Calculated properties

formula  space group  case  theory  result
MgZrIrIn  F-43m, #216  -  r2SCAN meta-GGA  harmonic mean of the directional hole effective masses 0.543 m_e
Pd3AsSe  C2/m  (100) surface, 15.3 Å film  OFR2  N(E) within ~0.2 eV of EF 0.525 states/eV per atom